[DFT (LDA)] ordered Ta0.5Nb0.5SiC2 [P3m1], -4.5% (10-10) biaxial strain, out-of-plane dimension fixed (remark: doubtful): electronic density of states near the Fermi level (within about 0.2 eV) = 0.329 states/eV per atom
[DFT-PBEsol] FePd2Cu [P4/mmm], +1.5% uniaxial strain along [001] (remark: without LO-TO splitting): highest-frequency Γ mode without LO–TO splitting = 251 cm⁻¹
[DFT (LDA)] BeZnSeTe [P3m1], at 0.5 gigapascals: cell volume per atom = 21.2 A^3/atom
[DFT-PBEsol] CaPbCdO2Cl2 [Cm]: G_VRH = 16.77 GPa, isotropic Young's modulus in the Voigt–Reuss–Hill (VRH) scheme = 44.66 GPa, ν (Hill average) = 0.332, aggregate compressional wave velocity V_P = 3.512 km/s, isotropic aggregate V_S = 1.762 km/s
[DFT (LDA)] AgAl3P2Se2 [P-4m2]: calculated bandgap = 1.14 eV
[DFT-r2SCAN] LaCo2Ge2 [I4/mmm]: electronic density of states near the Fermi level (within about 0.2 eV) = 0.703 states/eV per atom, unscreened plasma energy averaged over polarisation directions = 3.832 eV, ω_p (basal plane) = 2.974 eV, bare c-axis plasma frequency ω_p,c = 5.135 eV, direction-averaged ρλ = 14.92 10⁻¹⁶ Ω m², basal-plane resistivity scaling figure of merit (ρ_0λ) = 21.50 10⁻¹⁶ Ω m²
[rVV10] SrCaSc2N2O2 [Pm]: cell volume per atom = 16.9 A^3/atom
[DFT (LDA)] V5Mo2 [R-3m], keeping the Nb5Mo2 lattice: electronic density of states near the Fermi level (within about 0.2 eV) = 1.519 states/eV per atom
[DFT-PBEsol] CsErTe2 [R-3m] (remark: not the ground state): cell volume per atom = 37.8 A^3/atom
[PET-OMat-S (machine-learned potential)] ordered Hf0.5Zr2.5Rh2Cu [I4mm], ε_biax = +4.5% in the (110) plane: energy relative to the unstrained structure = 2.182 meV/atom, direction-averaged in-plane stress σ_ip (positive for tension) = 1.919 GPa
[r2SCAN+D3(BJ)] AlSiS [R-3m], +1.5% (0001) biaxial strain, out-of-plane dimension fixed: avg. NN distance r_NN = 2.340 Å, shortest Al nearest-neighbour distance = 2.353 Å, longest Al bond length in the first coordination shell = 2.423 Å
[vdW-DF-cx] Cs2KRbCa4Sb4 [I4mm], -1.5% uniaxial strain along [100]: cell volume per atom = 40.6 A^3/atom
[r2SCAN+D3(BJ)-ATM] TiP2S6 [R3]: hole effective mass m_h* harmonically averaged over directions = 1.236 m_0
[DFT-PBEsol] Al6PAs2Sb3 [P3m1]: lowest zone-center optical phonon frequency (negative if imaginary) = 33.84 cm⁻¹, directionally averaged lattice thermal conductivity κ_L at room temperature = 18.36 W m⁻¹ K⁻¹, κ_L perpendicular to c at room temperature = 22.06 W m⁻¹ K⁻¹, orientation-averaged phonon thermal conductivity at room temperature for isotopically pure material = 18.53 W m⁻¹ K⁻¹
[DFT-HSE06] In3AlAs4 [Amm2]: calculated bandgap = 0.84 eV
[GFN1-xTB (tight binding)] In3Ga2B2P7 [R3m] (remark: without LO-TO splitting): highest-frequency Γ mode without LO–TO splitting = 666 cm⁻¹
[HSE06+D3(BJ)] Hf3Se4Te2 [C2/m]: calculated minimum direct band gap = 0.651 eV
[r2SCAN+D3(BJ)] GaPGeS [P3m1]: cell volume per atom = 21.8 A^3/atom
[optB86b-vdW] CsLiZnTe2 [P3m1]: hole effective mass m_h* harmonically averaged over directions = 0.402 m_0
[DFT-r2SCAN] ordered Mg0.25Zn0.75S0.75Se0.25 [R3m] (remark: without LO-TO splitting): highest-frequency Γ mode without LO–TO splitting = 382 cm⁻¹
[DFT-r2SCAN] CrS (chromium(II) sulfide) [P63/mmc] (remark: not the ground state; doubtful; without LO-TO splitting): highest-frequency Γ mode without LO–TO splitting = 274 cm⁻¹
[MS1] Ga3Al2AsSb4 [R3m], -1.6% uniaxial strain along [0001] (remark: doubtful: the gap is so narrow that the bands may be crossed or inverted): calculated minimum direct band gap = 0.020 eV
[WC] Ge5Si [P3m1]: calculated bandgap = 0.28 eV
[DFT-HSE06] Fe8Co3Ni [C2/m]: formation enthalpy = -0.28 eV/atom